Calculated properties

| compound | case | theory | remark | result |
|---|---|---|---|---|
| amorphous form of Ga2O3 | O atom (bonded to 3 Ga; 3.08 Å from the defect) at an O vacancy (charge 0; the missing O was bonded to 3 Ga; nearest metals Ga at 1.3 Å, Ga at 1.7 Å, Ga at 2.4 Å, Ga at 3.3 Å and Ga at 3.7 Å) | DFT-r2SCAN | such values missed their lab check; a learned potential made the glass | quadrupole coupling C_Q of ¹⁷O 6.36 MHz; field-gradient asymmetry η 0.38 |
| a-Al2O3 slab with 7.2 surface OH per nm² | reaction O-H* + MoO2Cl2 → O-MoO2Cl* + HCl at a full inhibitor layer of butyl(dimethylamino)dimethylsilane (bound by SiMe2(nBu)(NMe2) + H* → SiC6H15* + C2H7N; 2.7 per nm²), supercell area of 1.11 nm² | r2SCAN+rVV10 | not checked against measurements; one patch of a glass that a learned potential made; the slab has a lower form | transition-state energy (relative to the separated reactants) 1.10 eV; activation barrier (from the adsorbed state) 1.57 eV; reaction energy (from the separated reactants to the adsorbed products) 0.82 eV; reaction energy (from the separated reactants to the separated products) 0.67 eV |
| amorphous indium gallium zinc oxide with an atomic ratio of In:Ga:Zn = 3:1:2 | O atom (bonded to 2 In and 1 Zn at 1.91 to 2.11 Å), quenched sample no. 5, free of defects | r2SCAN with semicore states | such values missed their lab check; a learned potential made the glass | quadrupole coupling C_Q of ¹⁷O 5.55 MHz |
| AsH3 adsorbed on bare amorphous InGaZnO4 | coverage 0.86 per nm², intact | r2SCAN+rVV10 | one small patch, and a learned potential made the glass | deformation energy of the surface 0.24 eV; deformation energy of the adsorbate 0.10 eV; interaction energy of the deformed adsorbate and surface -1.34 eV; nonlocal dispersion term of the adsorption energy -0.17 eV; zero-point energy change on adsorption 0.07 eV; highest harmonic wavenumber of the adsorbate 2312 cm-1 |